gallium(III) antimonide (F-43m), Zn_i at the 30° Ga-core Shockley partial, Burgers vector 1/6⟨112⟩, line along ⟨110⟩, glide plane (111), core structure: glide set, with its core atoms paired along the line, one defect per 17.3 Å of line
functional: dielectric-dependent r²SCAN hybrid on r²SCAN geometries
remark: the same calculation in r2SCAN missed its lab check in Si; an electronic state is unsure
binding energy to the dislocation (positive if they attract, charge 0): 0.78 eV

gaseous ZnH(SMe), name: hydrido(methanethiolato)zinc
functional: binary-encounter-Bethe (BEB) theory on G0W0 levels//ωB97X-D3(BJ)
remark: not checked against measurements
total electron-impact ionization cross section at 10 eV: 0.198 Å²
total electron-impact ionization cross section at 12 eV: 0.919 Å²
total electron-impact ionization cross section at 15 eV: 2.31 Å²
total electron-impact ionization cross section at 20 eV: 4.72 Å²
total electron-impact ionization cross section at 30 eV: 7.97 Å²
total electron-impact ionization cross section at 50 eV: 10.4 Å²

hydrogenated amorphous silicon carbonitride (SiCN:H) with 21% H (modelled as Si46N32C26H28), one Xe atom, at one cell's bottleneck, in a ring of 10 Si, 6 C and 4 N atoms, centred 1.83 Å from the nearest atom of the undisturbed glass, closest contact Xe to H 2.49 Å
functional: r²SCAN on r²SCAN+rVV10 geometries
remark: not checked against measurements; the glass is a bond-switching model; counted from a lower form of the glass
barrier to diffusion (highest point of the easiest path through the glass, relative to the lowest site): 1.83 eV

bare wurtzite ZnO(10-10), N atom (in C2H6N; bonded to 2 C, and to 2 Zn of the surface) of the adsorbed product of the step Zr(NMe2)4 → Zr(NMe2)3* + NMe2*, coverage 0.75 per nm²
functional: r²SCAN ΔSCF on r²SCAN+rVV10 geometries
remark: not checked against measurements; the product may have lower forms
core-level N 1s binding-energy shift (relative to N bonded to 2 C and Zr in gaseous Zr(NMe2)4): 0.29 eV
initial-state part of the N 1s shift (relative to N bonded to 2 C and Zr in gaseous Zr(NMe2)4): 1.56 eV
final-state (screening) part of the N 1s shift (relative to N bonded to 2 C and Zr in gaseous Zr(NMe2)4): -1.27 eV

amorphous multicomponent oxide with In, Ga and Zn cations in a mole ratio of 2:3:1, O atom (bonded to 2 Ga and 2 Zn at 1.84 to 2.34 Å), defect-free, quenched sample 3
functional: r²SCAN with semicore states
remark: such values missed their lab check; a learned potential made the glass
quadrupole coupling C_Q of ¹⁷O: -3.29 MHz

gallium zinc oxide (amorphous, 5 Ga per 1 Zn), Ga atom (bonded to 4 O; 3.28 Å from the defect) at an O vacancy (charge 0; the missing O was bonded to 2 Ga and 1 Zn; nearest metals Ga at 1.6 Å, Ga at 1.7 Å, Zn at 2.6 Å, Ga at 3.0 Å and Ga at 3.3 Å)
functional: LAK on r²SCAN geometries
remark: such values missed their lab check; a learned potential made the glass
quadrupole coupling C_Q of ⁷¹Ga: 18.4 MHz

isolated Y adatom on an unsupported 1T-PtSe<sub>2</sub> monolayer
functional: HSE06
remark: the same atoms are lower as another defect; such sites, shapes and spins missed their lab check
height of the Y atom above the sheet's outer atomic plane (charge +1): 0.83 Å
Bader charge of the Y atom (charge +1): 1.86 e
net spin moment (charge 0): 1 μB
distance from the Y atom to its nearest neighbour, Se (charge 0): 2.59 Å
Bader charge of the Y atom (charge 0): 1.86 e
net spin moment (charge -1): 0.0 μB

Si–O bond cleavage by H<sub>3</sub>PO<sub>4</sub> in the low-k organosilicate cluster model Si(CH<sub>3</sub>)(OH)<sub>2</sub>-OSiH<sub>3</sub> in aqueous solution, 4 further explicit waters, etchant at 1 mol/L, associative path
functional: ωB97M-V/C-PCM//B3LYP-D4
remark: this method missed its lab check; the change with temperature is unreliable
log10 of the Eyring rate per bond in s⁻¹ (80 °C, 1 mol/L of etchant): -1.5
log10 of the Eyring rate per bond in s⁻¹ (160 °C, 1 mol/L of etchant): -0.9